Formula & Space group & Functional & Heat of formation [eV atom⁻¹] \\
\hline
monoclinic CaMnZnP$_2$ & No. 11 & r²SCAN & -0.92 \\